Computed values

compound; case; theory; d_TS(C–H), reacting atoms [Å]; d_TS(H–Ru), reacting atoms [Å]; d_TS(C–Ru), reacting atoms [Å]
bare Ru(0001); "reaction Ru(dmpd)2 → C14H21Ru* + H* (by C-H scission; Ru(dmpd)2 = bis(2,4-dimethylpentadienyl)ruthenium) at a full inhibitor layer of acetylacetone (enol) (bound by Hacac → C5H7O2* + ½ H2; 2.5 per nm²), less one molecule per cell,, 1.57 nm² cell"; r2SCAN+rVV10; 1.52; 1.65; 2.09